Computed values

* CsLiMgO2 (C2/m, No. 12): SCAN+rVV10 (remark: doubtful: it includes the strain energy of another functional's geometry) formation energy per atom -2.20 eV per atom
* AgIn2 (P6_3/mmc, No. 194): MACE-MPA-0 (machine-learned potential) formation energy per atom 0.02 eV per atom
* LiAgSe (Cmme): r2SCAN-L formation energy per atom -0.73 eV per atom
* Na2MgC2O6 (R-3, No. 148): AM05 (remark: doubtful: it includes the strain energy of another functional's geometry) formation energy per atom -1.87 eV per atom